a regular C-C bond with added NH near the interface of SiO2 on the polar faces of 4H-SiC (model 4), 1.1 Å into the 4H-SiC from interface 1, the Si face, (0001), of 4H-SiC against SiO2; DFT-HSE06 (remark: one site in one model; one charge is only metastable; a lower structure may be missing; the defect moves or rebonds away from this site; its depth differs with its charge; this method missed its lab check); transition level above valence band of 4H-SiC (+2/+1): -0.06 eV